| Formula | Space group | Functional | Remark | Formation energy [eV/atom] |
|---|---|---|---|---|
| tetragonal Ti-Pt-Au compound Ti2PtAu | P4/mmm | HSE06 | doubtful: it includes the strain energy of another functional's geometry | -0.60 |
| tetragonal GaAl2P2Sb | I-4m2 | vdW-DF-cx | doubtful: it includes the strain energy of another functional's geometry | -0.32 |
| hexagonal Zn3SeTe2 | P63mc | r2SCAN+D4 | - | -0.62 |
| trigonal Sc3Al2GaN6 (scandium aluminum gallium nitride) | P3m1 | LDA | doubtful: it includes the strain energy of another functional's geometry | -1.61 |